Computed values

t-ZrO$_2$:Sm (P42/nmc) with 12.5% Sm on the cation sublattice and 3.12% charge-compensating V_O on the O sublattice, stress-free, one quasi-random Zr28Sm4O62 cell by r²SCAN+rVV10 (remark: this method missed its lab check; a more distorted form of the stress-free polar phase is lower) -> energy above the polar orthorhombic phase (Pca2_1) -56.3 meV per formula unit
tetragonal Hf$_{0.5}$Zr$_{0.5}$O$_2$ (P42/nmc) whose cation sites are 3.12% La and 3.12% Ga and whose O sites are 1.56% vacant for charge compensation, stress-free, one quasi-random Hf15Zr15LaGaO63 cell by LDA (remark: the same calculation in r2SCAN+rVV10 missed its lab check) -> energy above the polar orthorhombic phase (Pca2_1) -1.3 meV per formula unit
HfO$_2$:Al,Y (antipolar Pbca, Al = 6.25% of cations, Y = 6.25% of cations, compensating V_O = 3.12% of O sites), stress-free, one quasi-random Hf28Al2Y2O62 cell by GGA-PBEsol (remark: not checked against measurements; the polar phase is strongly distorted) -> energy above the polar orthorhombic phase (Pca2_1) -12.1 meV per formula unit
antipolar orthorhombic (Pbca) ZrO2 with Nb on 12.5% of the cation sites and N on 6.25% of the anion sites, stress-free, one quasi-random Zr28Nb4O60N4 cell by r²SCAN+rVV10 (remark: not checked against measurements) -> energy above the polar orthorhombic phase (Pca2_1) -4.3 meV per formula unit